{"compound": "Ni5Fe", "space_group": "P4/mmm, tetragonal", "system": "(001) in-plane biaxial strain of +3%", "method": "AM05", "net magnetization [Bohr magnetons per atom]": 0.9}